GGA-PBEsol predicts that a (10-10) film of Y2RhGa3 (about 14 Å thick (on the ordered crystal's own axes), with In for the outermost Ga) has a DOS within ~0.2 eV of E$_F$ of 0.478 states/eV per atom.
GGA-PBEsol predicts that the (010) surface of Au4Al [Cmmm] (19.5 Å film) has a DOS within ~0.2 eV of E$_F$ of 0.303 states/eV per atom.
HISS predicts that the (111) surface of BaBi3 [Pm-3m] (5.8 Å film) (remark: doubtful) has a DOS within ~0.2 eV of E$_F$ of 0.319 states/eV per atom.
HSE06 hybrid DFT predicts that ε-Au$_3$In has a DOS within ~0.2 eV of E$_F$ of 0.262 states/eV per atom.
r2SCAN+SOC gives a Pd$_7$GaAs$_2$(100) slab [I4/mmm, tetragonal] (film thickness 3.9 Å) a DOS within ~0.2 eV of E$_F$ of 0.532 states/eV per atom.
DFT-LDA predicts that the (11-20) surface of Zr2AlC [R-3m] (8.2 Å film) has a DOS within ~0.2 eV of E$_F$ of 0.738 states/eV per atom.
HISS gives a HfZr$_2$(10$\bar{1}$0) slab [P6/mmm, hexagonal] (film thickness 4.3 Å) a DOS within ~0.2 eV of E$_F$ of 0.853 states/eV per atom.
r2SCAN+SOC predicts that a LaAgPb(11$\bar{2}$0) slab [P6$_3$mc, hexagonal] (film thickness 9.7 Å) has a DOS within ~0.2 eV of E$_F$ of 0.247 states/eV per atom.
r2SCAN+SOC gives the (101) surface of Ir3Si [I4/mcm] (6.6 Å film) a DOS within ~0.2 eV of E$_F$ of 0.777 states/eV per atom.
DFT-LDA gives a Mg$_5$Zn(10$\bar{1}$0) slab [R32, rhombohedral] (film thickness 9.2 Å) a DOS within ~0.2 eV of E$_F$ of 0.449 states/eV per atom.
rVV10 predicts that the (11-20) surface of hcp Sn [P63/mmc] (10.1 Å film) (remark: doubtful) has a DOS within ~0.2 eV of E$_F$ of 0.589 states/eV per atom.
r2SCAN+SOC predicts that an ordered Zr$_{0.5}$Ti$_{1.5}$N(010) slab [Amm2, orthorhombic] (film thickness 13.9 Å) has a DOS within ~0.2 eV of E$_F$ of 0.632 states/eV per atom.
HISS gives Hf$_2$CSi [P6$_3$/mmc, hexagonal] a DOS within ~0.2 eV of E$_F$ of 0.262 states/eV per atom.
GGA-PBEsol predicts that ZrPd$_2$In [P4/mmm, tetragonal] has a DOS within ~0.2 eV of E$_F$ of 0.621 states/eV per atom and an average electron speed at the Fermi level of 3.564 10⁵ m/s.
r2SCAN meta-GGA predicts that a HfCu$_2$(10$\bar{1}$1) slab [P6/mmm, hexagonal] (film thickness 20.1 Å) has a DOS within ~0.2 eV of E$_F$ of 0.555 states/eV per atom.
optB88-vdW gives Mg$_2$YPd$_4$Al [R$\bar{3}$m, rhombohedral] a DOS within ~0.2 eV of E$_F$ of 0.410 states/eV per atom.
HISS+SOC predicts that a NiAuSnSb(11$\bar{2}$0) slab [P3m1, trigonal] (film thickness 8.2 Å) has a DOS within ~0.2 eV of E$_F$ of 0.415 states/eV per atom.
r2SCAN+SOC predicts that Hf$_4$C$_2$AsS [P$\bar{6}$m2, hexagonal] has a DOS within ~0.2 eV of E$_F$ of 0.332 states/eV per atom.
r2SCAN meta-GGA gives the (100) surface of RhCo8 [I4/mmm] (7.5 Å film) a DOS within ~0.2 eV of E$_F$ of 0.777 states/eV per atom, a spin polarisation in the vicinity of the Fermi level of -61.41 % and a maximum spin magnetic moment on a single atom of 2.152 μB.
HISS gives a BaPd$_2$Ga(10$\bar{1}$0) slab [P6$_3$/mmc, hexagonal] (film thickness 7.6 Å) (remark: doubtful) a DOS within ~0.2 eV of E$_F$ of 0.513 states/eV per atom.
HSE06 hybrid DFT predicts that a Ti$_5$O$_2$(001) slab [C2/c, monoclinic] (film thickness 13.4 Å) has a DOS within ~0.2 eV of E$_F$ of 0.367 states/eV per atom.
PBEsol+SOC gives Li$_3$NdBi$_2$ [P$\bar{3}$m1, trigonal] a DOS within ~0.2 eV of E$_F$ of 0.868 states/eV per atom, a maximum spin magnetic moment on a single atom of 3.086 μB and a maximum magnitude of the site-projected orbital moment of 2.259 μB.
r2SCAN meta-GGA predicts that a (100) film of SrZn2Al2 (about 8 Å thick (on the ordered crystal's own axes), with Si for the outermost Al) (remark: doubtful) has a DOS within ~0.2 eV of E$_F$ of 0.312 states/eV per atom.
GGA-PBEsol predicts that an Y$_5$TiN$_6$(010) slab [C2/m, monoclinic] (film thickness 5.0 Å) has a DOS within ~0.2 eV of E$_F$ of 0.292 states/eV per atom.